Computed values

r2SCAN ΔSCF on r2SCAN+rVV10 geometries predicts that a surface In atom (bonded to 5 O; 1.5 Å below the adsorbate-free surface's top heavy atom) beside the adsorbed product of the step O-GaMe2* + H2O → O-GaMe(OH)* + CH4 (earlier: GaMe3 binds at O-H and loses Me as CH4) on hydroxylated bixbyite In2O3(111) surface with 3.4 bridging OH groups per nm² (coverage = 0.56/nm2) (remark: its lab check passed, but had no case like this; its calibration, in a metal, may not carry over; the product may have lower forms) has an In 3d5/2 binding energy (referenced to the vacuum level of the adsorbate-free surface, calibrated to one measured line) of 448.76 eV.